First-principles data

Formula  Symmetry  Case  Theory  Result
CsSnH₃  R3m  (112̄0) surface  r²SCAN+rVV10  surface energy σ 0.11 J/m^2
Pa₂Fe₃Co  P6₃/mmc  -  r²SCAN  net spin moment 0.98 μB/atom
Sr₂CaGa₈  Immm  start: r²SCAN  G0W0@r²SCAN  inelastic lifetime τ of 2 eV electrons in the G0W0 approximation 9.2 fs; inelastic mean free path of electrons at 2 eV from one-shot GW 4.9 nm; hot-hole lifetime at 2 eV (G0W0) 4.3 fs; inelastic mean free path (IMFP) of 2 eV holes from G₀W₀ 2.1 nm; inelastic mean free path of electrons at 5 eV from one-shot GW 1.0 nm
SrLaAlO₄  P2₁/c  (012) surface  r²SCAN  surface energy σ 1.17 J/m^2
wurtzite BeTe  -  -  a fit to the RPA's screening (on r²SCAN's bands)  inverse screening radius 1.21 Å⁻¹
ScRh₂In  Fm3̄m  -  r²SCAN  V/N 16.3 Å^3/atom
PrNiIn₄  Cmcm  -  r²SCAN, from the Fermi surface  average Drude plasma frequency 4.08 eV
Sc₄SeS₄  C2/m  -  r²SCAN  ρ 3.52 g/cc; decomposition energy (negative if stable) 43 meV per atom; E_coh per atom 5.51 eV per atom; N(EF) 0.44 per eV per atom